Simulation summary

- Nb4MoMn5 [P4/mmm, tetragonal]: DFT-r2SCAN average partial charge on niobium by Bader partitioning 0.66 e, average partial charge on molybdenum by Bader partitioning -0.09 e, average partial charge on manganese by Bader partitioning -0.51 e
- La6MgTe8 [Fm-3m, cubic]: r²SCAN+rVV10 modulus of rigidity 25.3 GPa, Young's modulus of elasticity 65.3 GPa, Poisson's ratio ν 0.29, calculated density 5.89 g/cc, bulk modulus (K) 52.3 GPa, universal anisotropic index 3.0
- C14H14F3NO2 [P-1, triclinic]: r²SCAN+rVV10 valence-band separation Ev1 − Ev2 0.13 eV
- K4Cu3F10 [I4/mmm, tetragonal]: DFT-r2SCAN cell volume per atom 14 Å³ per atom
- Mn5Al [C2/m, monoclinic]: DFT-r2SCAN distance between nearest manganese atoms 2.51 Å, minimum manganese–aluminum bond distance d_min 2.66 Å
- Zn9GaAl2 [P4/mmm, tetragonal]: DFT-r2SCAN unscreened plasma energy of the conduction electrons 10.90 eV, unscreened plasma energy (minimum over polarisation directions) 10.53 eV, ħω of the lowest plasmon 13.20 eV, −ε′/ε″ (633 nm) 4.2, solar absorptance αs (opaque) 10 %, T_lum (film thickness 10 nm) 20 %
- Ra3MgNb2O9 [P-3m1]: r²SCAN shifted to the HSE06 gap refractive index perpendicular to the c axis at 589 nm 2.18, refractive index at 589 nm for light polarized along c 2.15
- VCo6Si [P4/mmm]: DFT-r2SCAN V 3d partial density of states at the Fermi level per eV per V atom 0.48, Co 3d partial density of states at the Fermi level per eV per Co atom 1.06, Si 3p partial density of states at the Fermi level per eV per Si atom 0.41